We ran rev-vdW-DF2//r²SCAN+rVV10 on the reaction SiCl2(g) + H* → SiHCl2* (insertion in a surface bond) at a surface Si atom on H-covered Si(001)-2×1, strained by +1.5% in its plane (2.44 nm² surface cell) (remark: not checked against measurements) and found that its adsorption energy before reaction, E(adsorbed) − E(separated) is -0.60 eV and its reaction energy relative to the separated reactants is -1.75 eV.